Computed values

[DFT-r2SCAN] CsCl-type LuHg (Pm-3m): root-mean-square Fermi velocity = 0.73 ×10⁶ m/s, logarithmic average phonon frequency ω_log = 7.5 meV, coupling-weighted RMS phonon energy = 8.8 meV, product λ⟨ω²⟩ of electron-phonon coupling strength and mean-square phonon energy = 33 meV², median phonon energy weighted by α²F(ω)/ω = 6.9 meV, high-energy cut-off of the phonon spectrum = 15 meV
[DFT-r2SCAN] ordered In0.125Ga0.875N (Cm): temperature derivative of the valence band maximum energy at 300 K without thermal expansion = 0.13 meV/K, ZPR_v at fixed lattice constants = 100 meV, electron–phonon renormalisation of the valence band maximum at 300 K with fixed lattice parameters = 123 meV
[r²SCAN+U] SrFeTeO6 (C2): specific heat capacity at constant volume cV (T = 298 K) = 0.459 kJ/(kg K)
[r²SCAN+rVV10] Tl3Ge2Br7 (I4/mmm) (remark: has imaginary modes; without LO-TO splitting): ω_max(Γ) = 166 1/cm
[HSE06 with spin–orbit coupling] laurionite-type Pb(OH)I, electron carriers: Seebeck coefficient α for a doping density of 1e+18/cm³ at 300 K = -583 uV/K, Seebeck coefficient α for a doping density of 1e+19/cm³ at 300 K = -386 uV/K, Seebeck coefficient α for a doping density of 1e+20/cm³ at 300 K = -202 uV/K, Seebeck coefficient α for a doping density of 1e+21/cm³ at 300 K = -63 uV/K
[DFT-r2SCAN] Na3BiMg2O6 (C2/m): Fröhlich α (electrons) = 1.80, electron polaron binding energy Ep = 125 meV, e⁻ polaron eff. mass = 0.68 m_0, effective longitudinal optical phonon frequency = 68 meV
[DFT-r2SCAN] Ta4N5 (tantalum nitride) (I4/m), at 300 K: Λ_median of heat-carrying phonons = 77 nm, median speed of heat-carrying phonons = 2.8 km s⁻¹, thermal-conductivity-weighted median phonon lifetime = 27 ps
[r²SCAN+rVV10] Pb2PdCl6 (P21/c): energy above hull (E_hull) = 4 meV/atom, crystal binding energy relative to isolated atoms = 3.27 eV/atom, mass density = 5.39 g/cm3, DFT+SOC formation energy = -1.138 eV/atom
[r²SCAN with spin–orbit coupling] H-LaBO3 (P2_1/m), electron carriers: Seebeck coefficient α for a doping density of 1e+18/cm³ at 600 K = -746 uV/K, Seebeck coefficient α for a doping density of 1e+19/cm³ at 600 K = -547 uV/K, Seebeck coefficient α for a doping density of 1e+20/cm³ at 600 K = -350 uV/K, Seebeck coefficient α for a doping density of 1e+21/cm³ at 600 K = -161 uV/K
[DFT-r2SCAN] Fe-Al compound FeAl3 (P4_2/mnm): per-axis rms displacement of Fe atoms from equilibrium at 298 K = 0.057 Å, per-axis rms displacement of Al atoms from equilibrium at 298 K = 0.082 Å
[HSE06 with spin–orbit coupling] chalcopyrite ZnGeN2, p-type conduction: largest ratio of power factor to scattering time at 300 K = 20 ×10¹⁰ W/(m K² s), largest ratio of power factor to scattering time at 600 K = 57 ×10¹⁰ W/(m K² s), largest ratio of power factor to scattering time at 900 K = 89 ×10¹⁰ W/(m K² s)
[r²SCAN+U] NiMn2O4 (Imma): average on-site force constant of Ni = 225 N/m, average on-site force constant of Mn = 296 N/m, average on-site force constant of O = 201 N/m